DFT results

With r2SCAN shifted to the HSE06 gap, we obtain for Rb2KNpF6 (space group P21/c) a refractive index at long wavelengths of 1.46, an electronic permittivity of 2.13, a refractive index at 589 nm of 1.47, a birefringence at long wavelengths of 0.026, a birefringence at 589 nm of 0.033 and an onset of direct absorption at 1 per μm of 4.56 eV.